Computed values

## SrSnAs2 in C2/c
HSE06 results
computed direct band gap: 1.21 eV

## Ba2SF2 in P-3m1
r2SCAN results
E_f: -3.5 eV/atom

## BiF13O3Zn7 in P2_1/m, (40-1) face
band alignment in G0W0 (on r2SCAN's bands) results
quasiparticle ionisation energy (IE) from G_0W_0: 9.79 eV
electron affinity χ of the lowest-energy surface from G_0W_0: 6.98 eV

## Hf9PdZn3Pb in Amm2
r2SCAN+rVV10 results
E_f: -0.2 eV/atom

## FeLiO4V in P4_322
r2SCAN+U results
largest site-resolved magnetic moment: 3.74 μ_B
saturation magnetization: 0.66 T
energy gain of the FM state over the most stable alternative spin configuration: -91 meV per magnetic atom

## Hf7N8Rb in P-3m1
r2SCAN results
net magnetization: 0.0 μB per atom

## body-centered cubic silver phosphate
r2SCAN results
crystal density: 6.37 g/cm3
signed distance to the hull of all other phases (positive above): 12 meV per atom
cohesive energy Ec: 4.14 eV/atom
observed: density = 6.37 g/cm³ (cubic, 298 K)

## Cd2MgP2 in P-3m1
r2SCAN+rVV10 results
shear modulus μ: 26 GPa
Young's modulus: 68 GPa

## HfZr2Cl6 in Cm, interstitial H
r2SCAN+rVV10, against HSE06's band edges results
energy of the defect's acceptor level (E_VBM = 0): 1.30 eV
formation energy of interstitial H⁺ with the Fermi level at the valence band maximum: 0.33 eV

## thallium metaborate in R-3
r2SCAN results
shear modulus μ: 7 GPa
Young's modulus: 17 GPa

## Zr4Ni2In5 in P2/m
r2SCAN results
V/N: 20 Å³/atom

## CdF2·2H2O in I-4m2
r2SCAN+D4 results
V/N: 9 Å³/atom